When a surface Ta atom (bonded to 5 N, and to N of the adsorbate; 0.6 Å below the adsorbate-free surface's top heavy atom; one of 2 alike) beside intact adsorbed SiH2(NEt2)2 on clean, distorted cubic TaN(100) surface (areal coverage of 0.65 per square nanometer) is calculated with RPBE ΔSCF on r²SCAN+rVV10 geometries (remark: its lab check passed, but had no case like this; the thin slab distorts; the surface is metastable, as it has a lower form; the slab is probably too thin, so it may be 0.4 eV off), the Ta 4f7/2 core-level shift with respect to the substrate line is -0.22 eV.